DFT results

SnS2 (No. 166), Y_Sn (site 1 of 2), site fraction 1/12 | rVV10 (remark: doubtful) | net spin magnetisation per cell 0.480 μB | largest local magnetic moment (spin contribution) 0.055 μB
K2MgC2O6 (No. 166), neutral v_Mg, periodic cell with 44 atoms | r2SCAN+D4 | net spin magnetisation per cell 2 μB | largest local magnetic moment (spin contribution) 0.091 μB
wurtzite ZnS (No. 186), Bi_Zn, site fraction 1/18 | SCAN+rVV10 | net spin magnetisation per cell 1 μB | largest local magnetic moment (spin contribution) 0.293 μB
NiO (Fm-3m), Br substituting for O, 1 in 16 | r2SCAN+rVV10 (remark: not the ground state) | net spin magnetisation per cell 31 μB | largest local magnetic moment (spin contribution) 1.702 μB